First-principles data

Pb₂SnTiO₆ (P4/mmm) was studied in mBJ (remark: doubtful), where its hole conductivity effective mass (directional harmonic mean) equals 0.584 m₀.
ordered In₀.₂₅Al₀.₇₅N (P3m1) (2 GPa) was studied in DFT-PBEsol, where its hole conductivity effective mass (directional harmonic mean) equals 0.715 m₀.
KLaZr2O6 (I-42m) was studied in LAK, where its hole conductivity effective mass (directional harmonic mean) equals 1.392 m₀.
Within DFT-PBE, AgHZnP2O7 (P-1) (remark: doubtful) is found to have a hole conductivity effective mass (directional harmonic mean) of 6.914 m₀.
Within DFT-PBE, KBiZr₂O₆ (Pmm2) (+2.4% [010] uniaxial strain) (remark: doubtful) is found to have a hole conductivity effective mass (directional harmonic mean) of 1.918 m₀.
Within DFT-PBE, LaSc₂YO₆ (R32) is found to have a hole conductivity effective mass (directional harmonic mean) of 0.826 m₀.
Within DFT-PBEsol, ordered Hf₀.₂₅Ti₀.₇₅O₂ (P2/m) is found to have a hole conductivity effective mass (directional harmonic mean) of 2.164 m₀.
Ti₃SiO₈ (C2/m) (+0.8% (001) biaxial strain) was studied in DFT-PBE, where its hole conductivity effective mass (directional harmonic mean) equals 2.210 m₀, its energy relative to the unstrained structure equals 1.286 meV per atom and its mean in-plane normal stress in the tension-positive convention equals 2.822 GPa.